Calculated properties

| formula | system | functional | remark | net number of unpaired electrons at 1.8 Å | net number of unpaired electrons at 2 Å |
|---|---|---|---|---|---|
| pair of neutral Re and Ir atoms in vacuum | lowest electronic state found, spin-unrestricted | scalar-relativistic Hartree-Fock | unlike r2SCAN's | 4 | 6 |
| an isolated pair of neutral Re and Os atoms | lowest electronic state found, spin-unrestricted | scalar-relativistic MP2 | less sure, as one determinant describes the pair poorly; unlike r2SCAN's | 1 | 1 |